Simulation summary

monoclinic P21/c ZrO₂ with 12.5% cation-site Ga doping and 3.12% of O sites vacant for charge compensation, film constrained in plane to the (111) net of the polar phase, biaxially strained by 0%, own lowest-energy orientation, alloy modeled by one Zr₂₈Ga₄O₆₂ SQS by r2SCAN+rVV10 (remark: the monoclinic phase is strongly distorted) → mean Bader charge on Ga atoms 1.99 e, mean Bader charge on Zr atoms 2.68 e, mean Bader charge on O atoms -1.34 e